Simulation summary

## Ga5AsSb4 (I-4)
DFT-r2SCAN results
computed direct gap E_g,dir: 0.451 eV
measured: GaAs0.2Sb0.8 (alloy, F-43m): band gap = 0.68 eV (polycrystal, 300 K, optical)

## Al3 Cu3 Ru1 (No. 160)
DFT-HSE06 results
average volume per atom: 13.7 Å³ per atom

## As2 Se5 Sn2 (No. 164), P-3m1 ordered phase, 14% dissimilar pairs
DFT (LDA) results
remark: doubtful: it includes the strain energy of another functional's geometry
energy per atom referenced to the P-3m1-ordered phase with 29% unlike pairs: 25.34 meV per atom

## F12 Fe1 Mn3 Sn2 (No. 5)
DFT-HSE06 results
average volume per atom: 15.3 Å³ per atom

## Bi1 S3 Sb3 Te3 (No. 44)
DFT-r2SCAN results
average volume per atom: 28.2 Å³ per atom

## Hg2 Pb1 S1 Te2 (No. 156)
DFT-PBEsol results
enthalpy of formation: -0.19 eV per atom

## Ca1 Cd1 O1 S1 (No. 186), under uniaxial strain of +0.5% in the [0001] direction
DFT (LDA) results
average volume per atom: 18.5 Å³ per atom

## Hf2 Pt1 S6 (No. 148), fixed Hf2PtSe6 cell
r²SCAN+D3(BJ) results
mean nearest-neighbour distance: 2.465 Å
avg. NN distance at the S site (3 neighbors): 2.522 Å

## Cr1 N4 Nb1 Zr2 (No. 119), opposite spins on successive (001) layers
DFT-PBEsol results
length of lattice vector a: 4.433 Å
unit-cell parameter c: 8.790 Å
calculated density: 7.369 g cm⁻³
mean nearest-neighbour distance: 2.162 Å

## Co8 Fe2 Nb1 W1 (No. 115), +2.25% (100) biaxial strain
DFT-r2SCAN results
net magnetization: 1.38 μB/atom

## As2S2Se (R-3m)
rev-vdW-DF2 results
remark: without LO-TO splitting
maximum zone-center phonon frequency (no LO-TO splitting): 316 1/cm

## InSbH6 (Fm-3m)
DFT-r2SCAN results
average DOS within approximately ±0.2 eV of the Fermi level: 0.115 states/eV per atom

## Mo1 Si2 Ti5 (No. 115)
DFT-r2SCAN results
average DOS within approximately ±0.2 eV of the Fermi level: 1.264 states/eV per atom

## CsCl-type ThBi
DFT-PBEsol results
calculated density: 12.48 g cm⁻³
mean nearest-neighbour distance: 3.366 Å

## wurtzite-kesterite CZSiS, -3% (001) biaxial strain
DFT-PBEsol results
electron effective mass: 0.29 m₀

## C2 Hf1 N2 Ta1 Zr2 (No. 12)
DFT-r2SCAN results
avg. NN distance at the Zr site (6 neighbors): 2.314 Å

## MnTe (F-43m)
DFT-PBEsol results
length of lattice vector a: 6.242 Å
calculated density: 4.986 g cm⁻³
mean nearest-neighbour distance: 2.703 Å
shortest center-to-vertex distance in the Te coordination polyhedron: 2.703 Å
distance from tellurium to the furthest atom in its first coordination sphere: 2.703 Å
measured: a = 6.338 Å (α, zinc blende, 298 K); MnTe (hexagonal, P63/mmc): density = 6 g/cm³ (298 K)

## Au1 Na3 S2 (No. 155)
HSE12s results
computed direct gap E_g,dir: 3.314 eV
direction-averaged hole mass m_h (harmonic mean): 1.589 m₀

## Cd4 S2 Se1 Te1 (No. 156), under uniaxial strain of -2% in the [0001] direction
DFT-r2SCAN results
lowest q = 0 optical phonon frequency ν_opt (minus sign if imaginary): 23.92 1/cm

## GaB4N3P2 (R3m)
PET-MAD-S 1.6 (machine-learned potential) results
lowest q = 0 optical phonon frequency ν_opt (minus sign if imaginary): 131.2 1/cm

## Ga2 Se1 Te1 (No. 46)
PET-MAD-S 1.6 (machine-learned potential) results
enthalpy of formation: -0.35 eV per atom

## IrIn4 (Im-3m)
PET-OMat-S (machine-learned potential) results
longitudinal sound velocity v_l (polycrystalline): 3.487 km s⁻¹
polycrystalline shear wave velocity: 1.857 km s⁻¹
Debye temperature from elastic constants: 211.1 K

## As3 Ga4 In1 P2 (No. 44), -1.5% (001) biaxial strain
DFT-HSE06 results
computed energy band gap: 1.53 eV

## Br1 C1 N1 (No. 59)
rVV10 results
average volume per atom: 21.2 Å³ per atom